Calculations on thin TaN layer, melted and quenched, on top of an fcc-Ir(111) surface (layer of 45 atoms per nm², mean of 2 samples, 102 Å² surface cell) with DFT (r2SCAN) (remark: a learned potential made the layer) yield a d_Ir-Ta (mean, added atom–substrate bonds) of 2.87 angstrom.